Within PBE0-D3(BJ), gaseous GaEt is found to have an interatomic distance between the central gallium atom and the carbon atom of the ligand of 2.038 angstrom, an intrinsic atomic orbital charge on the central Ga of 0.36 e and an atoms-in-molecules (AIM) charge of the central Ga atom of 0.51 e.